Within OFR2, W5Ta3Mo in Imm2 (remark: doubtful: it includes the strain energy of another functional's geometry) is found to have a ΔE_mix vs. I4/mmm W5Mo4 and I4/mmm W5Ta4 of -37.90 meV atom⁻¹.